First-principles data

Within PBEsol on HSE06 geometries, Be at a substitutional site in elemental silicon (charge -1, spin 1/2, about Cs symmetry, nucleus: Si with 4 Si at 2.36 to 2.38 Å, 5.78 Å from the atom with the most spin, mean of 2 alike) (remark: probably depends on the cell's size) is found to have a net unpaired spin inside the atomic Voronoi polyhedron of 0.026 electrons.
A complex of F on the O site and Y on the Zr site in baddeleyite (zirconium oxide) (charge -1, spin 1/2, on the O site with 3 Zr at a mean 2.09 Å, about C1 symmetry, nucleus: Y with 6 O at 2.16 to 2.34 Å and 1 F at 2.24 Å, part of the defect, 4.24 Å from the atom with the most spin) was studied in HSE06, where its net unpaired spin inside the atomic Voronoi polyhedron equals 0.000 electrons.
Within PBEsol on HSE06 geometries, a complex of F on the O site and Zr on the Y site in cubic yttrium(III) oxide (charge -1, spin 1/2, on the Y site with 6 O at a mean 2.28 Å, about C1 symmetry, nucleus: Y with 6 O at 2.24 to 2.39 Å, 3.77 Å from the atom with the most spin) is found to have a net unpaired spin inside the atomic Voronoi polyhedron of 0.137 electrons.
Within HSE06, a complex of La on the Hf site and Nb on the Hf site in monoclinic hafnium dioxide [P2₁/c] (charge +1, spin 1/2, about C1 symmetry, nucleus: La with 7 O at 2.30 to 2.42 Å, part of the defect, 4.38 Å from the atom with the most spin) is found to have a net unpaired spin inside the atomic Voronoi polyhedron of 0.023 electrons, an integrated s spin density inside the atomic PAW sphere of 0.003 electrons, an integrated p spin density inside the atomic PAW sphere of 0.015 electrons, a d contribution to the site's PAW-sphere spin magnetisation of 0.003 electrons and an atomic f spin population ρf (PAW sphere) of 0.003 electrons.
Within r2SCAN on HSE06 geometries, Zr on La's site next to a vacancy of O in hexagonal La2O3 [P-3m1] (charge 0, spin 1/2, on the O site with 4 La at a mean 2.39 Å, about Cs symmetry, nucleus: La with 6 O at 2.34 to 2.78 Å, 3.76 Å from the atom with the most spin) (remark: this charge is never the stable one) is found to have a net unpaired spin inside the atomic Voronoi polyhedron of 0.114 electrons.
Within PBEsol on HSE06 geometries, Ir on the Sn site in rutile stannic oxide (charge +1, spin 1, about D2h symmetry, nucleus: Sn with 6 O at 2.06 to 2.07 Å, 4.77 Å from the atom with the most spin, mean of 4 alike) is found to have a net unpaired spin inside the atomic Voronoi polyhedron of 0.000 electrons.
Within HSE06, a complex of Al on the Hf site and Ti on the Hf site in ordered Hf₀.₅Zr₀.₅O₂ [Pc] (polar orthorhombic phase, Hf and Zr in alternate (001) planes, charge 0, spin 1/2, about C1 symmetry, nucleus: Ti with 7 O at 1.84 to 2.71 Å, part of the defect, 2.71 Å from the atom with the most spin) (remark: a lower, rearranged state exists) is found to have a net unpaired spin inside the atomic Voronoi polyhedron of -0.005 electrons, an integrated p spin density inside the atomic PAW sphere of -0.001 electrons and a d contribution to the site's PAW-sphere spin magnetisation of -0.005 electrons.
Within DD-PBE0 on HSE06 geometries, an oxygen divacancy in zircon-type ZrSiO₄ (charge -3, spin 1/2, about C1 symmetry, nucleus: Si with 3 O at 1.70 to 1.73 Å, 2.75 Å from the atom with the most spin) is found to have a net unpaired spin inside the atomic Voronoi polyhedron of 0.071 electrons.
Ag on the Si site in 3C-carborundum [F4̄3m] (3C polytype, charge 0, spin 3/2, about Td symmetry, nucleus: Ag with 4 C at 2.14 Å, part of the defect and with the most spin) was studied in HSE06, where its net unpaired spin inside the atomic Voronoi polyhedron equals 0.451 electrons, its integrated s spin density inside the atomic PAW sphere equals -0.013 electrons, its integrated p spin density inside the atomic PAW sphere equals 0.081 electrons, its d contribution to the site's PAW-sphere spin magnetisation equals 0.241 electrons and its atomic f spin population ρf (PAW sphere) equals 0.003 electrons.
Co at a substitutional site in germanium (at the measured lattice, charge -2, spin 3/2, about Td symmetry, nucleus: Co with 4 Ge at 2.35 to 2.36 Å, part of the defect and with the most spin) was studied in DD-PBE0 on HSE06 geometries, where its net unpaired spin inside the atomic Voronoi polyhedron equals 1.997 electrons.
Within DD-PBE0 on HSE06 geometries, Hf on Al's site next to Ti on Al's site in wurtzite AlN [P63mc] (charge +1, spin 1/2, about Cs symmetry, nucleus: Hf with 5 N at 2.01 to 2.90 Å, part of the defect, 3.15 Å from the atom with the most spin) is found to have a net unpaired spin inside the atomic Voronoi polyhedron of 0.030 electrons.
Within r2SCAN on HSE06 geometries, Mo on the Al site in α-aluminium oxide (charge 0, spin 3/2, about C3 symmetry, nucleus: Mo with 6 O at 2.03 to 2.08 Å, part of the defect and with the most spin) is found to have a net unpaired spin inside the atomic Voronoi polyhedron of 2.354 electrons.